First-principles data

We ran r2SCAN on tetragonal BiPd12Mn2Sb (I4/mmm) and found that its formation energy is -0.3 eV/atom.

When monoclinic MgBa2B2S6(100) (C2/m) (14.9 Å thick layer) is calculated with PBEsol, the electron affinity χ is 2.7 eV.

We ran HSE06 on Bi(Mg) in tetragonal SnIn2MgAs4 (I-42m) (on 1 of 5 sublattice sites) and found that its calculated widest band gap in the vicinity of the Fermi level is 0.659 eV and its calculated energy of the lowest unoccupied state relative to the highest occupied state is 0.000 eV.

We ran GAM on Mn(Ni) (next to 8 Fe and 4 Ni) in tetragonal Ni3PtFe3 (I4mm) (on 1 of 15 sublattice sites) and found that its density of states within about 0.4 eV of the Fermi energy is 1.014 states/eV per atom, its DOS spin polarization near E_F is -65.91 %, its total spin moment m_s of the cell is 56.58 μB and its maximum site-projected spin moment is 3.283 μB.

We ran SevenNet-l3i5 (machine-learned potential) on HgB2SnO6 (R-3) and found that its bulk elastic modulus is 121 GPa.

When the (111) surface of PdTl2Cl6 (Fm-3m) (11.2 Å film) is calculated with HSE06, the electron affinity χ is 5.4 eV.

We ran HSE06 on tetragonal SnScSr(100) (P4/nmm) (9.5 Å thick layer) (remark: doubtful: it includes the strain energy of another functional's geometry) and found that its γ_surf is 0.8 J/m^2.

We ran HLE17 on neutral v(Cu) in tetragonal CuMgBa (P4/nmm) (24 atoms per supercell) and found that its density of states within about 0.4 eV of the Fermi energy is 0.817 states/eV per atom.

When hexagonal Al3Ni2CoZr3 (P-62m) is calculated with MS-B86bl, the density of states within about 0.2 eV of the Fermi energy is 0.682 states/eV per atom.

When Al(Si) (4-fold site) in tetragonal RuSrSi3 (I4mm) (on 1 of 27 sublattice sites) is calculated with rMS-RPBEl (remark: doubtful: it includes the strain energy of another functional's geometry), the substitutional energy is 0.1 eV.

We ran PBEsol on a (101) thin film of Pb2AlHf5 (thickness of about 7 Å, with substitution of the outermost Pb by Ge) and found that its density of states within about 0.2 eV of the Fermi energy is 1.011 states/eV per atom.

We ran PBEsol on the (100) surface of CaTaIr (P4/nmm) (8.9 Å film) and found that its density of states within about 0.2 eV of the Fermi energy is 1.086 states/eV per atom.

When the (110) surface of MnBiO4 (I41/amd) (10.2 Å film) is calculated with HISS, the magnetic moment per atom is 0.3 μB/atom.

When monoclinic CuNi8Co4(100) (C2/m) (11.6 Å thick layer) is calculated with r2SCAN, the E_vac − E_F is 4.3 eV.

When orthorhombic NiCoTi2Ge2 (Pmc21) is calculated with r2SCAN, the volumetric mass density is 7.281 g/cm3, the mean NN distance is 2.433 Å, the a-axis lattice constant is 3.730 Å, the lattice parameter b is 7.039 Å, the cell parameter along the c axis is 6.229 Å and the Ti–neighbour distance averaged over the 16 closest atoms is 2.922 Å.

We ran HSE12s on tetragonal AuRbS2(101) (P4/mbm) (14.5 Å thick layer) and found that its electron affinity χ is 3.0 eV.

When orthorhombic SnCu2Sc2(110) (Cmmm) (7.9 Å thick layer) is calculated with HSE06, the E_vac − E_F is 3.2 eV.

We ran vdW-DF3-opt1 on monoclinic CuIrCa4(001) (C2/c) (10.6 Å thick layer) and found that its E_vac − E_F is 2.9 eV.

When tetragonal Zn4Ca5Ge(110) (P4/mmm) (10.1 Å thick layer) is calculated with LDA, the density of states within about 0.2 eV of the Fermi energy is 0.681 states/eV per atom.

When triclinic In2ZnMgSi2N6 (P1) is calculated with PBEsol+D3 (remark: doubtful: it includes the strain energy of another functional's geometry), the formation energy is -0.8 eV/atom.

We ran rMS-RPBEl on monoclinic Na4RbCsAsP (C2) and found that its hole conductivity effective mass (directional harmonic mean) is 1.221 mₑ.

When a (110) thin film of GaInYLa (thickness of about 8 Å, with substitution of the outermost In by Tl) is calculated with rev-vdW-DF2, the E_vac − E_F is 3.7 eV.

We ran vdW-DF on neutral v(O) (site 1 of 3) in orthorhombic NaKGeO3 (Pna21) (48 atoms per supercell) and found that its calculated widest band gap in the vicinity of the Fermi level is 3.138 eV and its calculated energy of the lowest unoccupied state relative to the highest occupied state is 3.138 eV.

When Co substituting for Pd in L12 PdCu3 (Pm-3m) (1 in 8) is calculated with PBEsol (remark: doubtful), the total spin moment m_s of the cell is 1.526 μB.

We ran HSE06 on Br(Se) in tetragonal CdMgSe2 (P-4m2) (on 1 of 16 sublattice sites) and found that its calculated widest band gap in the vicinity of the Fermi level is 2.295 eV and its calculated energy of the lowest unoccupied state relative to the highest occupied state is 0.000 eV.

We ran HSE06 on hexagonal RuSrGe3(11-20) (P63/mmc) (6.1 Å thick layer) and found that its calculated VBM–CBM gap is 0.0 eV.

When orthorhombic LiKO(110) (Cmce) (12.8 Å thick layer) is calculated with r2SCAN, the γ_surf is 0.5 J/m^2.

When a neutral As interstitial in CaMg2PAs (P3m1) (30-atom cell) is calculated with LDA (remark: doubtful), the total spin moment m_s of the cell is 0.421 μB and the maximum site-projected spin moment is 0.121 μB.

We ran r2SCAN on monoclinic Hg2Cd3Se2Te3 (Cm) and found that its a-axis lattice constant is 7.851 Å, its lattice parameter b is 4.532 Å and its cell parameter along the c axis is 18.65 Å.

When Ag(Cu) (site 2 of 5) in tetragonal AlCu7Y2 (P-4m2) (on 1 of 28 sublattice sites) is calculated with r2SCAN, the substitutional energy is 0.1 eV.

We ran HISS on trigonal CoLa2Ba (P-3m1) and found that its density of states within about 0.4 eV of the Fermi energy is 0.861 states/eV per atom.

When neutral v(Sb) in rhombohedral Y8Sb3PTe4 (R-3m) (32 atoms per supercell) is calculated with r²SCAN+SOC, the density of states within about 0.4 eV of the Fermi energy is 0.438 states/eV per atom.